First-principles data

Task: estimate the DFT (r2SCAN) result for InGaAlAs3 (#44).
Answer: electron band mass 0.07 m₀

Q: What does DFT (PBE) give for HfSnGe2O8 (#21)?
A: The electron band mass is 0.33 m₀.

Q: What does DFT (PBEsol) give for ordered Sc0.6Al0.2In0.2N (#44) (remark: doubtful)?
A: The electron band mass is 0.39 m₀.

Q: What does DFT (PBEsol) give for ordered In0.5Al0.25Ga1.25O3 (#1)?
A: The electron band mass is 0.21 m₀.

Task: estimate the BLYP+D3 result for ordered Cd0.25Zn0.75S0.75Te0.125Se0.125 (#6).
Answer: electron band mass 0.13 m₀

Q: What does DFT (PBEsol) give for ordered Al0.75Ga0.25Sb0.25As0.75 (#160)?
A: The electron band mass is 0.09 m₀.

Q: What does optB88-vdW give for a 2D sheet of PdSeO3 (#11) (2-layer slab) (remark: doubtful)?
A: The electron band mass is 2.39 m₀.

Q: What does PBE+D3(BJ) give for a 2D sheet of γ-InSe (2-layer slab)?
A: The electron band mass is 0.15 m₀.

Q: What does DFT (PBEsol) give for Al4Sb3As (P-43m)?
A: The electron band mass is 0.17 m₀.

Task: estimate the PBE+D3(BJ) result for InGaSeTe (R3m).
Answer: electron band mass 0.07 m₀

Q: What does DFT (PBEsol) give for ordered LiSn0.25Ge0.75NO (#1)?
A: The electron band mass is 0.38 m₀.

Task: estimate the MS2 result for a sheet of ZrPt2Se2S4.
Answer: electron band mass 0.86 m₀

Task: estimate the DFT (PBE) result for Bi2SeS2 (Pnma).
Answer: electron band mass 0.37 m₀

Q: What does DFT (PBE) give for ordered Sc0.25In0.25Al0.5N (#166)?
A: The electron band mass is 0.48 m₀.

Task: estimate the DFT (PBEsol) result for ordered Lu3Al0.5Ga0.5O6 (#148).
Answer: electron band mass 0.43 m₀

Q: What does PW91 give for Ga2Al4As2PSb3 (#6)?
A: The electron band mass is 0.09 m₀.

Task: estimate the DFT (r2SCAN) result for CsKSnCl6 (#216).
Answer: electron band mass 0.52 m₀

Q: What does DFT (PBEsol) give for Bi3SbS3Te3 (Cm)?
A: The electron band mass is 0.18 m₀.

Q: What does DFT (PBE) give for MgSn3Ge2Si2N8 (#1)?
A: The electron band mass is 0.69 m₀.

Task: estimate the DFT-LDA result for a 2D sheet of ordered In0.5Ga0.5S (#160) (3-layer slab).
Answer: electron band mass 0.19 m₀

Q: What does DFT (PBEsol) give for ScAlTaNbO8 (#8)?
A: The electron band mass is 1.15 m₀.

Q: What does DFT (r2SCAN) give for MgSnGe2O4 (#38)?
A: The electron band mass is 0.52 m₀.

Task: estimate the PBE+D3 result for Sb2SeSI2 (Pmc21).
Answer: electron band mass 0.32 m₀

Q: What does GLLB-SC give for ordered W0.5Mo0.5SeTe (#6) (remark: doubtful)?
A: The electron band mass is 0.56 m₀.